compound & space group & system & functional & remark & change in relaxed work of separation per Se atom (bulk-to-surface segregation energy, negative if embrittling) [eV] & relative change in relaxed W$_{sep}$ vs. the pure crystal [%] & ideal work of separation to form two relaxed surfaces [J m-2] \\
\hline
cobalt disilicide & Fm-3m & cleavage through a sheet of Se on Si sites in the (111) plane, fluorite lattice, Se sheet at 2.05 per nm² = 1 per 4 2D primitive cells, neutral cell, interplanar spacing at the cut 1.53 Å, Si termination on both cleaved faces & PBEsol on rescaled r2SCAN geometries & not checked against measurements & -2.12 & -20.3 & 2.73 \\